WCo7 in P-6m2, (20-21) surface by r2SCAN → surface energy 2.63 J/m²
Rb2CdSnTe4(110) in I-42m, No. 121 by r2SCAN+rVV10 → surface energy 0.30 J/m²
CuBe2GaS4(102) in I-4, No. 82 by r2SCAN → surface energy 0.63 J/m²
Sn15SiH64 in P1, (01-1) surface by r2SCAN+rVV10 → surface energy 0.09 J/m²